First-principles data

(110) Ga$_{2}$InN$_{3}$ surface (Cmc2$_{1}$), film 9.9 angstroms in thickness by PBEsol → E$_{vac}$ − E$_{VBM}$ 5.5 eV
Ga$_{2}$Al$_{2}$P$_{3}$As (Amm2) by PET-OMat-S (machine-learned potential) → V/N 22 Å^3/atom
Ge$_{3}$C (P6$_{3}$mc), V$_{\mathrm{Ge}}^{×}$ center (next to 1 C), 32-atom supercell by LDA (remark: doubtful) → density of states within about 0.4 eV of the Fermi energy 0.207 states/eV per atom
Pt$_{3}$Ba$_{2}$O$_{8}$ (R$\bar{3}$m) by SevenNet-0 (machine-learned potential) → Voigt–Reuss–Hill shear modulus 19.84 GPa, Hill Young's modulus E$_{H}$ 55.56 GPa, second-order elastic constant C$_{11}$ 144.7 GPa, second-order elastic constant C$_{12}$ 88.91 GPa, second-order elastic constant C$_{13}$ 71.00 GPa, second-order elastic constant C$_{33}$ 103.6 GPa
BiSnCu$_{2}$ (P$\bar{6}$m2) by PBE → density of states within about 0.2 eV of the Fermi energy 0.405 states/eV per atom
GaIn$_{3}$As$_{4}$ (P1), V$_{\mathrm{In}}^{×}$ center (site 3 of 3), 32-atom simulation cell, with respect to the elemental phases by PBEsol → formation energy E$_{f}$ 3.2 eV
Ga$_{2}$In$_{2}$Se$_{3}$Te (P3m1), V$_{\mathrm{Se}}^{×}$ center (site 2 of 3), 32-atom simulation cell, with respect to the elemental phases by optB86b-vdW (remark: doubtful: it includes the strain energy of another functional's geometry) → formation energy E$_{f}$ 2.6 eV
TiHf$_{4}$C$_{2}$N$_{3}$ (Cm), Bi$_{\mathrm{Hf}}$ center (site 2 of 4), 1 out of 12 by PET-MAD-S 1.6 (machine-learned potential) → ΔE$_{sub}$ 7.7 eV
Au$_{4}$Co$_{4}$YLaAs$_{4}$ (Pm) by PBE → density of states within about 0.4 eV of the Fermi energy 0.758 states/eV per atom, degree of spin polarisation around E$_{F}$ -16.79 %, largest local magnetic moment (spin contribution) 0.538 Bohr magnetons
CoAl6, (100) film, about 9 Å thick ({310} on the underlying cubic axes) by r²SCAN+rVV10 → density of states within about 0.2 eV of the Fermi energy 0.401 states/eV per atom
SnGeBr2I2 (P2/m), Sb substituting for Sn, 1 in 4 by rVV10 (remark: doubtful) → ΔE$_{sub}$ 1.8 eV
AlGaTi$_{2}$ (Cmmm), subjected to +0.75% equibiaxial strain parallel to (100), a {100} plane of the underlying tetragonal lattice by PBEsol → density of states within about 0.4 eV of the Fermi energy 0.814 states/eV per atom
θ-CuAl$_{2}$ (I4/mcm) by r2SCAN → formation energy -0.2 eV/atom; vs measured: formation enthalpy = -40.2 kJ/mol, or -0.139 eV/atom (θ)
SnSSe (C2/m), sheet, 3 layers by PBE+D3(BJ) → E$_{vac}$ − E$_{VBM}$ 6.1 eV
PdNi$_{3}$GeSi$_{3}$ (Pm) by PET-OMat-S (machine-learned potential) → formation energy -0.4 eV/atom
RuO$_{2}$ (ruthenium oxide) (I4$_{1}$/amd) by PW91 → calculated band gap 0.0 eV; vs measured: RuO2 (rutile, P42/mnm): band gap = 0 eV (metallic, no gap)